Simulation summary

r2SCAN molecular dynamics gives the recoil ejection of Cl from the surface of Cl/Al(111) at a coverage of 1.2 atoms/nm² (kick along the outward normal to the Cl atom, which has 1 Cl-Al bond to the surface and is outermost, 0.83 nm² cell at 0 K) (remark: not checked against measurements; the fragment may still share charge with the slab where its flight was stopped) an outward kinetic energy left to the Cl once it has escaped (estimated after a recoil of 4.799 eV) of 0.38 eV. RPBE gives titanium disilicide (TiSi<sub>2</sub>) in Fddd (C54 structure, axes b < a < c, in uniaxial strain normal to (010), lateral lattice held) a true tensile stress (at 1.2% tensile strain) of 3.47 GPa, a true tensile stress (at 3% tensile strain) of 8.09 GPa, a true tensile stress (at 6% tensile strain) of 14.4 GPa, a true tensile stress (at 9% tensile strain) of 19.2 GPa, a true tensile stress (at 12% tensile strain) of 22.8 GPa and a true tensile stress (at 15% tensile strain) of 25.1 GPa. r2SCAN+rVV10 gives the reaction Ge-Ge + H2 → Ge-H + H-Ge of one molecule with one Ge-Ge bond in a-GeSe (at the bond with the lowest transition state found) (remark: barely checked against measurements; a learned potential made the glass; probably about 0.2 eV too low, to judge by coupled cluster on molecules) an activation barrier (from the molecule's lowest state beside the bond) of 0.41 eV. transition-state theory on r2SCAN+rVV10 gives one NO molecule in low-density SiO<sub>2</sub> glass (at one cell's bottleneck, in a ring of 8 Si and 8 O atoms, centred 2.39 Å from the nearest atom of the undisturbed glass, closest contact N to O 2.58 Å) (remark: not checked against measurements; the glass is a bond-switching model; the search can miss sites where the gas takes an electron or reacts; uncertain by an order of magnitude or more; a real film may be far more permeable) a log10 of the permeability in mol/(m s Pa) (that cell's, dilute gas, 25 °C) of -20.7, a log10 of the permeability in mol/(m s Pa) (that cell's, dilute gas, 200 °C) of -18.7, a log10 of the permeability in mol/(m s Pa) (that cell's, dilute gas, 400 °C) of -17.7 and a log10 of the permeability in mol/(m s Pa) (that cell's, dilute gas, 900 °C) of -16.4. harmonic transition-state theory on optB88-vdW//rev-vdW-DF2 predicts that the reaction MoH2(Cp)* → MoH(Cp)* + H* on Mo(110) (remark: the same calculation in rev-vdW-DF2 missed its lab check on barriers; an adsorbate's ring lies on the surface, and has nearly left its metal) has a log10 of the backward rate constant in s⁻¹ (300 °C, per site at unit coverages) of 9.7. PBEsol at r2SCAN's lattice gives Mg on Al's site next to interstitial H in rhombohedral LaAlO3 in R-3c (charge -2, C1 symmetry) (remark: may depend on the cell's size and k-points) a mean distance from H to 2 La neighbours (for the defect's H) of 2.019 Å. r2SCAN+rVV10 gives anatase TiO<sub>2</sub>(001) with 10.9 HCl per nm² adsorbed on the clean surface (1.28 nm² cell) (remark: a rebuilt layer, which a real surface needn't reach; the starting surface has a lower form) a mean Bader charge (added Cl bonded to 1 Ti) of -0.56 e and a mean Cl-Ti bond length (added Cl bonded to 1 Ti) of 2.300 Å. r2SCAN on HSE06 geometries gives a Ta<sub>Zr</sub>-Al<sub>Zr</sub> pair in monoclinic zirconia (charge +1, spin 1/2, about C1 symmetry, nucleus: Al with 6 O at 1.85 to 2.07 Å, part of the defect, 2.07 Å from the atom with the most spin) (remark: a lower, rearranged state exists) a net spin on the atom (in its Voronoi cell) of -0.008 electrons. rev-vdW-DF2 predicts that the reaction ZrCp2Cl2* + AlCl2* → ZrCp2Cl* + AlCl3* on Al-terminated D023-ZrAl3(110) has a Zr-Cl distance in the transition state (breaking bond) of 3.15 Å, a Cl-Al distance in the transition state (forming bond) of 2.60 Å, a magnitude of the transition state's imaginary frequency (rigid slab) of 74 cm-1, a net Bader charge on the adsorbate in the transition state of -1.27 e and a zero-point correction to the forward barrier of 0.00 eV. HSE06 at r2SCAN's lattice predicts that a H<sub>i</sub>-H<sub>i</sub> pair in zirconium silicate (ZrSiO<sub>4</sub>) in I4<sub>1</sub>/amd (charge 0, C2 symmetry, local vibrational mode: the 2nd highest of 2, mainly a rattling of the whole H2 molecule) has a harmonic wavenumber of 1192 cm-1. DD-PBE0 on HSE06 geometries gives a Cu<sub>i</sub>-Ca<sub>Hf</sub> pair in monoclinic hafnium oxide (charge +2, spin 1/2, about C1 symmetry, nucleus: O with 3 Hf at 2.02 to 2.11 Å, 4.91 Å from the atom with the most spin) an isotropic ¹⁷O hyperfine coupling a of -2.93 MHz, an axial ¹⁷O hyperfine coupling b (A∥ = a + 2b) of -3.69 MHz, a quadrupole coupling eQVzz/h of ¹⁷O of 0.57 MHz and a net spin on the atom (in its Voronoi cell) of 0.020 electrons. RPBE on r2SCAN+rVV10 geometries gives the CoSi<sub>2</sub>/Al<sub>0.67</sub>Sc<sub>0.33</sub>N/CoSi<sub>2</sub> stack in short circuit ((0001)-oriented wurtzite film, Si-terminated (111) electrodes) (8 cation planes thick, ordered alloy with zigzag chains of the rarer cation, fluorite-type CoSi2 strained to fit the film, abrupt single-domain model, polarized from bottom to top, with one N vacancy in the outermost layer at the top interface, one per 83 Å², neutral cell) (remark: not checked against measurements; an electrode reconstructed) a vacancy formation energy (relative to N2 at 0 K, uncorrected) of 2.85 eV.